First-principles data

Hhfac adsorbed on Rh(100), Hhfac: hexafluoroacetylacetone (enol); r²SCAN+rVV10//rev-vdW-DF2 (remark: the same calculation in rev-vdW-DF2 missed its lab check on binding energies); harmonic-oscillator adsorption free energy at 10 Pa, 200 °C: -1.59 eV; harmonic-oscillator adsorption free energy at 10 Pa, 300 °C: -1.27 eV; harmonic-oscillator adsorption free energy at 10 Pa, 400 °C: -0.97 eV
a-SiO₂ with 4.1 surface OH sites per nm², band of the symmetric C-H stretch of CH2 bonded to two C (mixed with the symmetric C-H stretch of CH3 bonded to C; one mode per cell) at the reacting site before the step O-H* + O-Si(nPr)Cl2* → (O)2Si(nPr)Cl* + HCl (earlier: Si(nPr)Cl3 binds at O-H and loses Cl as HCl), A_cell = 1.5 nm²; r²SCAN+rVV10 (remark: such values missed their lab check in r2SCAN+rVV10; one small patch, and a learned potential made the glass); harmonic frequency: 3015 1/cm; anharmonic vibrational frequency in the Morse approximation: 2886 1/cm; ω_harm (D in place of H): 2196 1/cm
additional C atom in a-MoN, one supercell, lowest-energy site, neighbors Mo 2.07, Mo 2.10, Mo 2.13, Mo 2.17, Mo 2.22, Mo 2.29 Å, no zero-point energy; r2SCAN meta-GGA (remark: not checked against measurements; a learned potential made the glass); solution energy at the most stable site per atom, relative to diamond: -0.10 eV
H-capped (001) face of silicon with 2×1 periodicity, band of the bend of SiH bonded to two Si and Sn (the higher in wavenumber of 2 such; one mode per cell) at the reacting site after the step H* + H* → H2(g) (at neighbouring atoms of two dimers in one row (Si-H and Sn-H)), A_cell = 2.4 nm²; rev-vdW-DF2 (remark: the product may have lower forms); harmonic frequency: 600 1/cm
hydroxylated α-Al₂O₃(0001) surface with 15.3 nm⁻² of bridging OH, reaction O-H* + ZrI4 → O-ZrI3* + HI (first ligand exchange), lateral cell size 1.37 nm²; r²SCAN+rVV10; ZPE correction to the activation energy relative to the adsorbed state: -0.20 eV; ZPE contribution to the barrier height measured from the separated reactants: -0.18 eV; zero-point vibrational energy (ZPVE) correction to the adsorption energy prior to reaction: 0.02 eV; ZPE contribution to ΔE_rxn (separated products relative to separated reactants): -0.17 eV
C (Fd-3m), substitutional silver (AgC), charge -1, spin 1, about C3v symmetry, nucleus: C with 3 C at 1.47 to 1.50 Å and 1 Ag at 1.90 Å, 1.9 Å from the atom with the most spin, mean of 3 alike; HSE06 hybrid DFT; ¹³C hyperfine A-tensor eigenvalue closest to zero: 6.32 MHz; A(¹³C) principal value (second largest in magnitude): 7.65 MHz; A(¹³C) principal value (largest in magnitude): 73.0 MHz; part of the ¹³C hyperfine constant a_iso due to core-electron spin polarization: -27.1 MHz
gaseous RhCp(SMe2), name: (cyclopentadienyl)(dimethyl sulfide)rhodium; G0W0@ωB97X-D3(BJ)//ωB97X-D3(BJ) (remark: not checked against measurements; a ground state's spin is unsure); negative of the energy of occupied level 7 relative to vacuum, counted from the highest, degenerate levels grouped: 8.1 eV; negative of the energy of occupied level 8 relative to vacuum, counted from the highest, degenerate levels grouped: 8.6 eV; negative of the energy of occupied level 9 relative to vacuum, counted from the highest, degenerate levels grouped: 9.2 eV; negative of the energy of occupied level 10 relative to vacuum, counted from the highest, degenerate levels grouped: 9.8 eV; negative of the energy of occupied level 11 relative to vacuum, counted from the highest, degenerate levels grouped: 10.0 eV; negative of the energy of occupied level 12 relative to vacuum, counted from the highest, degenerate levels grouped: 10.5 eV
H-covered 2×1 reconstruction of diamond(001), neutral Si atom on C's site, lateral cell area of 1.01 nm²; rev-vdW-DF2//r²SCAN+rVV10 (remark: r2SCAN+rVV10 missed its lab check); segregation energy from layer 9 to the surface layer, negative if favorable: -3.14 eV; E(layer 2) − E(layer 9): -2.00 eV; E(layer 3, between dimer rows) − E(layer 9): -1.80 eV; layer-9-to-layer-3 segregation energy, beneath-dimer-row position, negative values favour segregation: 0.20 eV; layer-9-to-layer-4 segregation energy, inter-row position, negative values favour segregation: -1.03 eV; ΔE_seg (L9 → L4, sub-dimer-row site), <0 favourable: 0.75 eV